crystal & space group & system & theory & remark & work function φ [eV] \\
\hline
Ag & - & (0001) film, about 7 Å thick & r2SCAN meta-GGA & - & 4.5 \\
tetragonal InBi & P4/nmm & (100) face, 14.9-Å-thick slab & DFT (PBE) & - & 4.0 \\
hexagonal ScAuGa & P6$_{3}$mc & (11$\bar{2}$0) face, 8.9-Å-thick slab & DFT (PBE) & - & 4.3 \\
Cs$_{2}$SnI$_{6}$ double perovskite & - & (111) face, 13.9-Å-thick slab & DFT-LDA & - & 5.8 \\
Ag2CuSn & P21/m & (100) surface, 4.9 Å film & r2SCAN+SOC & - & 4.5 \\
ZrTiSi4 & F222 & (110) surface, 6.4 Å film & DFT (PBEsol) & - & 4.0 \\
Ag$_{2}$In$_{3}$ & - & (0001)-oriented film, approximately 12 Å thick, with Sn on the outermost In sites & DFT (PBEsol) & - & 4.2 \\
In3AsP2 & P4mm & (110) surface, 11.3 Å film & DFT (PBEsol) & - & 4.3 \\
monoclinic Ca$_{6}$AuMg & C2/m & (010) face, 8.7-Å-thick slab & DFT (PBE) & - & 2.8 \\
TiPtSi & Pnma & (010) surface, 5.7 Å film & HSEsol & - & 4.7 \\
monoclinic NbWS$_{4}$ & Cm & 2D sheet, 1L & PBE+D3(BJ) & - & 5.9 \\
orthorhombic Th$_{2}$SiGe & Pmc2$_{1}$ & (010) face, 17.6-Å-thick slab & DFT (PBEsol) & - & 3.5 \\
TiRuGe & - & (001)-oriented film, about 12 Å thick, orientation given in the ordered crystal's axes, with tantalum in place of the outermost titanium & DFT (PBEsol) & - & 3.7 \\
tetragonal CuSnO$_{2}$ & P4mm & 2D sheet, 4-layer & PBE+D3(BJ) & doubtful & 5.0 \\
trigonal NiAuSn$_{2}$ & P$\bar{3}$m1 & (11$\bar{2}$0) face, 12.5-Å-thick slab & DFT (PBE) & - & 4.5 \\
orthorhombic Ta$_{2}$NbGe$_{4}$Si$_{2}$ & C222 & (001) face, 13.4-Å-thick slab & DFT (PBEsol) & - & 4.4 \\